First-principles data

Ni(cyclo[CCHCHCHCH])(NO) adsorbed on Ni/Si-terminated NiSi(010) (axes b < a < c) / rev-vdW-DF2 (remark: an adsorbate's ring lies on the surface, and has nearly left its metal) / longest C-C bond length within the adsorbate 1.51 Å / Ni-C bond length within the adsorbate 2.33 Å / Ni-N bond length within the adsorbate 1.82 Å / N-O bond length within the adsorbate 1.48 Å